First-principles data

- w-AlN, Si_{Al}–Hf_{Al} pair, charge -1, spin 1/2, about Cs symmetry, nucleus: N with 3 Al at 1.86 to 1.89 Å and 1 Hf at 2.11 Å, 2.11 Å from the atom with the most spin, mean of 2 alike: r2SCAN on HSE06 geometries (remark: in a test radical the isotropic part was over 25% off the all-electron value) isotropic ¹⁴N hyperfine coupling a 3.92 MHz, axial ¹⁴N hyperfine coupling b (A∥ = a + 2b) 1.43 MHz